First-principles data

- Sn2Pd4Ca3(010) slab (No. 12), slab thickness = 4.5 Å: HISS (remark: doubtful) density of states within about 0.2 eV of the Fermi level 0.308 states/eV per atom
- TaSi2C3(110) slab (No. 36), slab thickness = 4.9 Å: hybrid DFT (HSE06) density of states within about 0.2 eV of the Fermi level 0.271 states/eV per atom
- In4GaTe4Se (Imm2), (100) surface, 6.4 Å film: DFT (r2SCAN) density of states within about 0.2 eV of the Fermi level 0.407 states/eV per atom
- LaPdZnGe2 (I-4m2), (100) surface, 8.4 Å film: DFT (r2SCAN) density of states within about 0.2 eV of the Fermi level 0.442 states/eV per atom
- CuRuYLa, (110) slab, thickness of about 7 Å, with substitution of the outermost Cu by Ag: DFT-PBEsol density of states within about 0.2 eV of the Fermi level 0.723 states/eV per atom
- HfNb2Ga2 (P4/mbm), (100) surface, 7.0 Å film: DFT-PBEsol density of states within about 0.2 eV of the Fermi level 1.232 states/eV per atom
- AlB2-type ZrB2 (P6/mmm), (10-11) surface, 6.5 Å film: DFT (r2SCAN) density of states within about 0.2 eV of the Fermi level 0.299 states/eV per atom
- Cu2SrAsSb(100) slab (No. 129), slab thickness = 4.4 Å: hybrid DFT (HSE06) density of states within about 0.2 eV of the Fermi level 0.270 states/eV per atom
- BaMg5Ga2 (Immm), (100) surface, 11.2 Å film: DFT (r2SCAN) density of states within about 0.2 eV of the Fermi level 0.498 states/eV per atom
- ScSnTe (P4/nmm): hybrid DFT (HSE06) density of states within about 0.2 eV of the Fermi level 0.350 states/eV per atom
- RhNiCu2 (C2/m), (010) surface, 6.4 Å film: DFT-PBEsol density of states within about 0.2 eV of the Fermi level 1.272 states/eV per atom, spin polarisation near the Fermi level -39.78 %, largest spin moment on one atom 0.719 μB
- Sn2Au2CuAg(110) slab (No. 67), slab thickness = 10.6 Å: vdW-DF-C09 density of states within about 0.2 eV of the Fermi level 0.358 states/eV per atom
- Pd2AuBi, (110) film, about 9 Å thick, with Pt for the outermost Au: hybrid DFT (HSE06) (remark: doubtful) density of states within about 0.2 eV of the Fermi level 0.344 states/eV per atom
- NiCo2Rh (No. 156): hybrid DFT (HSE06) density of states within about 0.2 eV of the Fermi level 0.384 states/eV per atom, spin polarisation near the Fermi level -31.59 %, largest spin moment on one atom 2.163 μB
- BaZn3Ga (I4mm): HSE12s density of states within about 0.2 eV of the Fermi level 0.488 states/eV per atom
- TaHfSi, (001) slab, slab thickness of about 7 Å, indexed in the ordered cell, Hf atoms nearest the surface replaced with Nb: DFT (LDA) density of states within about 0.2 eV of the Fermi level 0.597 states/eV per atom
- Rh3ZrY2 (No. 164): hybrid DFT (HSE06) density of states within about 0.2 eV of the Fermi level 0.511 states/eV per atom
- Al4ZnIr5(101) slab (No. 123), slab thickness = 11.7 Å: r2SCAN+D3(BJ) density of states within about 0.2 eV of the Fermi level 0.298 states/eV per atom
- Ga2Mn2Ge(10-10) slab (No. 164), slab thickness = 10.6 Å: MVS density of states within about 0.2 eV of the Fermi level 0.535 states/eV per atom, spin polarisation near the Fermi level -37.92 %, largest spin moment on one atom 3.712 μB
- Pd4SrSi2(001) slab (No. 136), slab thickness = 3.8 Å: DFT (r2SCAN) (remark: doubtful) density of states within about 0.2 eV of the Fermi level 0.646 states/eV per atom
- Al2Ni(100) slab (No. 139), slab thickness = 10.0 Å: mBEEF density of states within about 0.2 eV of the Fermi level 0.549 states/eV per atom
- SrIrIn2 (Cmcm), (001) surface, 8.0 Å film: DFT (r2SCAN) density of states within about 0.2 eV of the Fermi level 0.483 states/eV per atom
- Pd7BiTe2 (I4/mmm), (100) surface, 6.5 Å film: DFT (r2SCAN) (remark: doubtful) density of states within about 0.2 eV of the Fermi level 0.556 states/eV per atom
- Mg3CaSr2, (110) slab, slab thickness of about 9 Å, indexed in the ordered cell, Ca atoms nearest the surface replaced with Na: DFT (r2SCAN) density of states within about 0.2 eV of the Fermi level 0.878 states/eV per atom